PBEsol predicts that tetragonal ordered Hf0.5Ti0.5N [P4/mmm, No. 123] (-1% biaxial strain in the (001) plane) has a lowest optical phonon at the zone centre (negative if imaginary) of 211.3 cm⁻¹.